Computed values

- CsInZr2O6 (C2/m, monoclinic): r2SCAN+rVV10 magnetization M 0.00 μB/atom
- Ca4Co2Al4Si9 (P-3m1, trigonal): r²SCAN magnetization M 0.00 μB/atom
- ZrHgCdIn (Pmmm, orthorhombic): GGA-PBE magnetization M 0.00 μB/atom
- TlBiO2(NO3)2 (P-1, triclinic): r2SCAN+rVV10 magnetization M 0.00 μB/atom
- PbSiO4 (Cmcm, orthorhombic): r2SCAN+rVV10 magnetization M 0.00 μB/atom
- K2PdH6 (Fm-3m, cubic): r2SCAN+rVV10 magnetization M 0.00 μB/atom
- YCu2O2Cl (Cmmm, orthorhombic): r²SCAN magnetization M 0.00 μB/atom
- MgCuAu4Zn4 (R-3m): r²SCAN magnetization M 0.00 μB/atom